otherwise bare Si(001)-(2×1), reaction SiH2Cl* → SiHCl* + H* (decomposition of an adsorbed fragment; the group's H moves to a surface Si atom that is three or more bonds from its site, and its Si atom bonds to a surface Si atom that is two bonds from its site) at the two atoms of one dimer (Si-SiH2Cl and Ge-Cl), surface supercell of 2.36 nm² by HSE06-D3(BJ)//r2SCAN+rVV10 (remark: not checked against measurements; a bare dimer is flat rather than buckled in some state) → reaction energy, E(products) − E(reactants) -0.52 eV, ΔE$_r$ to the product at the lowest-energy site found -0.81 eV
surface-bound CH$_3$C on the (111) facet of rhodium, A = 1.01 nm² by rev-vdW-DF2 (remark: a forced packing, past saturation) → work function at a coverage of 10.9 per nm² 3.01 eV, mean Bader charge per adsorbate at 10.9 per nm² -0.24 e, work function at a coverage of 11.9 per nm² 2.92 eV, mean Bader charge per adsorbate at 11.9 per nm² -0.25 e
NH adlayer on Al-terminated NiAl(100), A = 1.0 nm² by r2SCAN+rVV10//rev-vdW-DF2 (remark: not checked against measurements; the surface itself rearranges; lies above a mixture of thinner and denser layers in rev-vdW-DF2; may be far too high, as forms that rebuild the surface were set aside) → mean reaction energy per adsorbate for forming the adlayer from NH$_3$(g) and H$_2$(g), at 10.0 nm⁻² -1.09 eV
thermal ALD of CoSi on Co/Si-terminated CoSi(100) from Co(tmeda)Cl2, then SiH3N(CH3)2, doses: 10 Pa for 2 s then 100 Pa for 10 s, with 5 s purges, tmeda: tetramethylethylenediamine by a mean-field microkinetic model on rev-vdW-DF2 (worse than guessing on published processes) (remark: this model missed its lab check; growth from the precursor alone may be false; the precursor already loosens a ligand as it lands; the model has no sink for the precursor's carbon, so any that stays limits growth; some by-products' volatility is assumed; unlimited, CVD-like growth from an endless supply of gas, off the film's composition, with solid C favoured; the amount may depend on the film's assumed reach) → net Co GPC at 400 °C 37 atoms/nm², net Si GPC at 400 °C 74 atoms/nm²
SiMe2(NMe2)2 adsorbed on bare anatase TiO2(101), molecular adsorption, coverage 0.86 nm⁻² by r2SCAN+rVV10 → shortest N(adsorbate)-Ti(surface) bond length 2.42 Å, largest Δd(Si-N) on adsorption 0.095 Å, largest Δd(C-N) on adsorption 0.045 Å, largest Δd(Si-C) on adsorption -0.016 Å
amorphous Si$_3$N$_4$ surface with 4.3 NH$_2$ nm⁻² and 4.3 NH nm⁻², reaction N-H* + HfCl4 → N-HfCl3* + HCl at a full inhibitor layer of 2,2,6,6-tetramethyl-3,5-heptanedione (enol) (bound by Hthd + NH2* → C11H19O2* + NH3; 1.7 per nm²), less one molecule per cell,, 1.16 nm² surface unit cell, gas-phase pressure of 10 Pa by transition-state theory on HSE06-D3(BJ)//r2SCAN+rVV10 (remark: not checked against measurements; its edge-sharing tetrahedra may be unusually reactive; one patch of a glass that a learned potential made; the reference layer relaxed to a lower form; the slab has a lower form; with estimated vibrations) → common logarithm of the net per-site reaction rate in s⁻¹ at 150 °C, competition from other reactions ignored -1.2, common logarithm of the net per-site reaction rate in s⁻¹ at 250 °C, competition from other reactions ignored 1.5, common logarithm of the net per-site reaction rate in s⁻¹ at 350 °C, competition from other reactions ignored 3.3
the aqueous equilibrium [Ga(C2H3N3)(H2O)5]³⁺ + C2H3N3 ⇌ [Ga(C2H3N3)2(H2O)4]³⁺ + H2O, ligand, in any protonation state: 1,2,4-triazole by ωB97M-V/SMD//B3LYP-D4 with 12 explicit outer waters (remark: this method missed its lab check; the method's mean absolute error on like measurements is 1.8 log units; a structure keeps a stray imaginary mode) → log10 of the association constant at 25 °C -2.4, Δ$_r$G⦵(25 °C) 13.8 kJ mol⁻¹
amorphous InGaZnO$_4$ with a low mass density of 4.75 g cm⁻³, O atom (bonded to 2 In, 1 Ga and 1 Zn; 3.39 Å from the defect) at an O vacancy (charge 0; the missing O was bonded to 3 In and 1 Ga; nearest metals In at 1.6 Å, In at 2.2 Å, In at 2.5 Å, Ga at 2.6 Å and Zn at 3.4 Å) by LAK on r2SCAN geometries (remark: such values missed their lab check; a learned potential made the glass) → NQCC C_Q for ¹⁷O -3.18 MHz